Computed values

| formula | system | theory | remark | core-level Se 3d binding-energy shift (relative to Se on Si's site at charge 0) [eV] |
|---|---|---|---|---|
| diamond cubic Si | Sb–Se defect pair (Sb(Si)–Se(Si)), charge +1, atom: Se with 3 Si at 2.40 Å, part of the defect | HSE06 ΔSCF on r2SCAN geometries | such values missed their lab check, which had only other elements; one k-point can split like atoms by about 0.3 eV; less sure, as charge may have moved towards the hole | 0.10 |